orthorhombic Cd₃ZnTe₂Se₂ (space group Cmm2)
functional: AM05
electron effective mass: 0.05 m_e

monoclinic Mo₂S₃Te (space group Cm)
functional: r2SCAN+D3(BJ)
electron effective mass: 0.72 m_e

rhombohedral In₂SeS (space group R3m), ultrathin sheet, thickness of 4 layers
functional: rVV10
electron effective mass: 0.16 m_e

hexagonal GaSe (space group P6̄m2), ultrathin sheet, thickness of 4 layers
functional: GLLB-SC
electron effective mass: 0.15 m_e

Co2SbAsS2 (space group P21)
functional: PW91
remark: doubtful
electron effective mass: 3.36 m_e

InGaAl2Sb4 (space group Cm)
functional: r²SCAN
electron effective mass: 0.06 m_e

cubic K₃RbNa₄Te₄ (space group P4̄3m)
functional: GGA-PBEsol
electron effective mass: 0.25 m_e

rhombohedral AlIn₂GaO₆ (space group R3)
functional: GGA-PBE
electron effective mass: 0.22 m_e

monoclinic Cu₂AlInW₄O₁₆ (space group C2)
functional: GGA-PBEsol
electron effective mass: 1.61 m_e

orthorhombic La₂AgCuSe₄ (space group Pma2)
functional: BLYP
electron effective mass: 0.40 m_e

monoclinic InAl₄P₃As₂ (space group Cm)
functional: PBE+D3(BJ)
remark: doubtful
electron effective mass: 0.35 m_e

Hf2GeSiO8 (space group I-4)
functional: GGA-PBE
electron effective mass: 1.23 m_e